Computed values

## Hf5Ge3(10-10)/IrP3(110) contact
r2SCAN+rVV10 with HSE06 band edges results
remark: this method failed a lab check: a barrier's change between two metals on one substrate
electron barrier: 1.13 eV
hole barrier: -0.436 eV

## P63/mmc C(0001) on P21/c As2S3(010)
r2SCAN+rVV10 with HSE06 band edges results
remark: this method failed a lab check: a barrier's change between two metals on one substrate
electron barrier: 0.999 eV
hole barrier: 1.71 eV